Calculated properties

Formula & Case & Functional & Remark & Transition-state energy (relative to the separated reactants) [eV] & Reverse barrier (from the adsorbed products) [eV] \\
\hline
α-cristobalite SiO2(101) with 4.9 F per nm² & etch step (*O)SiF3 + HF(g) + HF(g) → *OH + HF(g) + SiF4(g) (HF breaking the last Si-O back bond, with a second HF as the proton's relay; once the site has reacted with 2 HF), 1.63 nm² cell & HSE06-D3(BJ)//r2SCAN+rVV10 with a CCSD(T) cluster correction & r2SCAN+rVV10 missed its lab check on barriers & 0.77 & 1.40 \\